{"formula": "Ba2Pd4Zn3In", "sg": "P-4m2, No. 115", "xc": "DFT (r2SCAN)", "volume-specific absorption cross-section σ_abs/V of a small sphere in H₂O (400–700 nm) [μm²/μm³]": 28, "volume-specific absorption cross-section σ_abs/V of a small sphere in H₂O (700–1350 nm) [μm²/μm³]": 5.4}
{"formula": "Zr3NiIr2Ga3", "sg": "P-62m", "xc": "DFT (r2SCAN)", "average net Bader charge per Zr atom [e]": 1.68, "average net Bader charge per Ni atom [e]": -0.87, "average net Bader charge per Ir atom [e]": -1.91, "average net Bader charge per Ga atom [e]": -0.12}
{"formula": "Y5ScAl6", "sg": "Immm, No. 71", "xc": "DFT (r2SCAN)", "occupation n_4d per Y atom": 2.3, "occupied Y 4d band center relative to the Fermi level [eV]": -2.17, "occupation n_3d per Sc atom": 1.9, "occupied Sc 3d band center relative to the Fermi level [eV]": -1.78, "occupation n_3p per Al atom": 2.2, "occupied Al 3p band center relative to the Fermi level [eV]": -2.37}
{"formula": "La2C2F", "sg": "C2/c, No. 15", "xc": "DFT (r2SCAN)", "color coordinate L*": 72, "CIELAB a*": -7, "b* value": 13, "CIELAB chroma C*": 15}
{"formula": "C3H3AgN2O3S", "sg": "P21/c", "xc": "r2SCAN+rVV10", "occupation n_4d per Ag atom": 9.9, "DOS-weighted average of E − E_VBM over occupied Ag 4d states [eV]": -1.73, "occupation n_2p per C atom": 2.7, "DOS-weighted average of E − E_VBM over occupied C 2p states [eV]": -5.41, "occupation n_2p per O atom": 4.8, "DOS-weighted average of E − E_VBM over occupied O 2p states [eV]": -3.81}
{"formula": "Ti4Cu3Au", "sg": "P4mm", "xc": "DFT (r2SCAN)", "average volume of titanium atoms by Bader partitioning [Å^3]": 12.9, "average volume of copper atoms by Bader partitioning [Å^3]": 15.2, "average volume of gold atoms by Bader partitioning [Å^3]": 21.6}
{"formula": "Y2Rh3Ir2B4", "sg": "Fmmm, No. 69", "xc": "DFT (r2SCAN)", "imaginary part of the interband dielectric function at 3 eV": 12, "imaginary part of the interband dielectric function at 5 eV": 8.8}
{"formula": "Rh2RuIrSe8", "sg": "P2/m, No. 10", "xc": "DFT (r2SCAN)", "occupation n_4p per Se atom": 4.2, "occupied Se 4p band center relative to the Fermi level [eV]": -4.83}
{"formula": "La2Mn2C2N", "sg": "C2/m, No. 12", "xc": "DFT (r2SCAN)", "Mn quadrupolar coupling constant C_Q (absolute value) [MHz]": 23.8, "highest NQR transition frequency for Mn [MHz]": 7.11, "V_zz at the C nucleus [×10²¹ V/m²]": 1.07, "η_Q(C)": 0.01, "V_zz at the N nucleus [×10²¹ V/m²]": 0.43, "η_Q(N)": 0.76}
{"formula": "Ni4Pt4Cu", "sg": "I4/mmm, No. 139", "xc": "DFT (r2SCAN)", "Fermi-level DOS including spin-orbit effects [per eV per atom]": 1.04, "binding energy per atom relative to free atoms (SOC included) [eV atom⁻¹]": 4.80}
{"formula": "Nb4SiC2", "sg": "Cmcm, No. 63", "xc": "DFT (r2SCAN)", "B_0 [GPa]": 239}
{"formula": "BaMn3(P2O7)2", "sg": "P21/c, No. 14", "xc": "r2SCAN+U", "C46 [GPa]": -0.6}
{"formula": "SrMgPt2In", "sg": "I-4m2", "xc": "DFT (r2SCAN)", "imaginary part of the interband dielectric function at 0.5 eV": 44, "imaginary part of the interband dielectric function at 0.75 eV": 27, "imaginary part of the interband dielectric function at 1 eV": 29, "imaginary part of the interband dielectric function at 1.25 eV": 19, "imaginary part of the interband dielectric function at 1.5 eV": 12, "imaginary part of the interband dielectric function at 2 eV": 11}
{"formula": "LiMgAlH6", "sg": "P321, No. 150", "xc": "r2SCAN shifted to the HSE06 gap", "ordinary index n_o at 589 nm (E ⊥ c)": 1.95, "n_c(589 nm)": 1.92}
{"formula": "Sc6ZrAl", "sg": "Cmmm", "xc": "DFT (r2SCAN)", "G [GPa]": 25.9, "Young's modulus (Y) [GPa]": 68.1, "Poisson coefficient": 0.32, "crystallographic density D_x [g/cm^3]": 3.46, "B [GPa]": 62.0, "universal anisotropy factor A_U": 4.3}
{"formula": "Y4Se3S", "sg": "Cmmm", "xc": "DFT (r2SCAN)", "C44 [GPa]": 20.0, "C55 [GPa]": 88.0, "C66 [GPa]": 25.3}